Simulation summary

AlPd₉Sn₂ [P4/mmm] was studied in DFT (PBEsol), where its DOS near E_F (about ±0.4 eV) equals 0.590 states/eV per atom.